DFT results

r2SCAN+D3(BJ)-ATM+SOC predicts that SnGeIn4Se8 in R3m has a density of states N(E) averaged over approximately E_F ± 0.4 eV of 0.226 states/eV per atom. HSE06 gives Hf6RuGa2 in P-62m a density of states N(E) averaged over approximately E_F ± 0.4 eV of 0.731 states/eV per atom. GFN1-xTB (tight binding) gives neutral Ge_{i} in SnGe11 in Pmm2 (24 atoms per supercell) a density of states N(E) averaged over approximately E_F ± 0.4 eV of 0.278 states/eV per atom. r²SCAN predicts that Ca2Mg6Y in P6/mmm has a density of states N(E) averaged over approximately E_F ± 0.4 eV of 0.767 states/eV per atom. r2SCAN+SOC predicts that SnSTe in C2 has a density of states N(E) averaged over approximately E_F ± 0.4 eV of 0.247 states/eV per atom. LDA gives neutral Se_{i} in Pt3TeS2Se3 in P3m1 (36 atoms per supercell) a density of states N(E) averaged over approximately E_F ± 0.4 eV of 0.273 states/eV per atom. HSE06 predicts that neutral V_{Ta} in TaRu2Rh in P4/mmm (32 atoms per supercell) has a density of states N(E) averaged over approximately E_F ± 0.4 eV of 0.788 states/eV per atom. GAM gives As_{Bi} in FeBi2O6 in P4_2/mnm (substituted fraction x = 1/8) a density of states N(E) averaged over approximately E_F ± 0.4 eV of 0.158 states/eV per atom, a spin polarization near E_F of -38.15 %, a M_tot per cell of 16.86 Bohr magnetons and a largest local magnetic moment (spin contribution) of 3.881 Bohr magnetons. HSE12s predicts that HfPd9Zn2 in P4/mmm has a density of states N(E) averaged over approximately E_F ± 0.4 eV of 0.572 states/eV per atom. r2SCAN+rVV10 gives a neutral Sc vacancy in Sc4PS4 in I4/m (36-atom cell) a density of states N(E) averaged over approximately E_F ± 0.4 eV of 0.160 states/eV per atom. r²SCAN gives neutral Vac_{V} in V2MoAu in P4/mmm (32 atoms per supercell) a density of states N(E) averaged over approximately E_F ± 0.4 eV of 1.038 states/eV per atom. HSE06 predicts that a neutral Zn vacancy (site 1 of 2) in CaZnGe in P-6m2 (36-atom cell) (remark: doubtful: the average over energy may be far from the value at the Fermi level itself, and can even change the other way) has a density of states N(E) averaged over approximately E_F ± 0.4 eV of 0.193 states/eV per atom. PBEsol predicts that Sr3Zn8Ga3 in P-1 has a density of states N(E) averaged over approximately E_F ± 0.4 eV of 0.415 states/eV per atom. N12-SX gives InBi4Te7 in P-3m1 a density of states N(E) averaged over approximately E_F ± 0.4 eV of 0.190 states/eV per atom. HSEsol+SOC gives Zr_{Ta} (site 1 of 2) in Ta3V2CN4 in P-6m2 (substituted fraction x = 1/12) a density of states N(E) averaged over approximately E_F ± 0.4 eV of 0.344 states/eV per atom. r2SCAN+rVV10 predicts that Ge3Si2C in P3m1 has a density of states N(E) averaged over approximately E_F ± 0.4 eV of 0.096 states/eV per atom. r2SCAN+SOC predicts that Sn_{Mg} in MgLa2Y in C2/m (substituted fraction x = 1/8) has a density of states N(E) averaged over approximately E_F ± 0.4 eV of 1.153 states/eV per atom. r²SCAN predicts that In_{Al} (next to 3 Ga, 2 Ge and 5 W) in W3GaAl3Ge2 in C2 (substituted fraction x = 1/9) has a density of states N(E) averaged over approximately E_F ± 0.4 eV of 0.320 states/eV per atom. PBEsol predicts that neutral Pb_{Zr} (7-fold site) in Zr5Pb3As in P6_3/mcm (36 atoms per supercell) has a density of states N(E) averaged over approximately E_F ± 0.4 eV of 0.535 states/eV per atom. PBEsol gives B_{Al} (next to 1 N) in In3Al2N4As in Cm (substituted fraction x = 1/6) a density of states N(E) averaged over approximately E_F ± 0.4 eV of 0.057 states/eV per atom. PBEsol gives AuCu2AlS4 in I-42m a density of states N(E) averaged over approximately E_F ± 0.4 eV of 0.584 states/eV per atom. HSE06 predicts that neutral Ge_{Si} (site 1 of 3) in Sn2GeSi in Cm (24 atoms per supercell) (remark: doubtful: the average over energy may be far from the value at the Fermi level itself, and can even change the other way) has a density of states N(E) averaged over approximately E_F ± 0.4 eV of 0.019 states/eV per atom. MS1 predicts that a neutral Al interstitial in LaAl2Si2 in P-3m1 (45-atom cell) has a density of states N(E) averaged over approximately E_F ± 0.4 eV of 0.320 states/eV per atom. HSE06 predicts that Nb3AuN in R-3m has a density of states N(E) averaged over approximately E_F ± 0.4 eV of 0.570 states/eV per atom. HSE12s gives Zn_{Mg} (site 2 of 3) in Ba2Mg4InGa3 in P-4m2 (substituted fraction x = 1/16) a density of states N(E) averaged over approximately E_F ± 0.4 eV of 0.527 states/eV per atom. r²SCAN predicts that Ti substituting for Hf in MgHf2Ni9 in P4/mmm (1 in 8) has a density of states N(E) averaged over approximately E_F ± 0.4 eV of 0.575 states/eV per atom, a spin polarization near E_F of -41.83 %, a M_tot per cell of 4.971 Bohr magnetons and a largest local magnetic moment (spin contribution) of 0.527 Bohr magnetons. r²SCAN predicts that a neutral O interstitial in Y6In2CO in Fm-3m (30-atom cell) has a density of states N(E) averaged over approximately E_F ± 0.4 eV of 0.414 states/eV per atom. PBEsol gives Se_{S} (4-fold site) in TiVS3 in P2_1/m (substituted fraction x = 1/18) (remark: doubtful: it relaxed to a cell whose proportions differ from the given one's by over 8%) a density of states N(E) averaged over approximately E_F ± 0.4 eV of 0.605 states/eV per atom. r²SCAN gives Zr_{Ta} (next to 3 Ge, 5 Si, 2 Ta and 2 Ti) in Ta2Ti6Si5Ge3 in Pm (substituted fraction x = 1/4) a density of states N(E) averaged over approximately E_F ± 0.4 eV of 0.528 states/eV per atom. r²SCAN predicts that Bi_{As} in luzonite (Cu3AsS4) (substituted fraction x = 1/4) has a density of states N(E) averaged over approximately E_F ± 0.4 eV of 0.341 states/eV per atom. r²SCAN predicts that Cd_{Sb} (5-fold site) in Sr2Ir4SnSb3 in C222 (substituted fraction x = 1/9) has a density of states N(E) averaged over approximately E_F ± 0.4 eV of 0.501 states/eV per atom. MS1 predicts that TiNb14Al in P4/mmm has a density of states N(E) averaged over approximately E_F ± 0.4 eV of 1.202 states/eV per atom.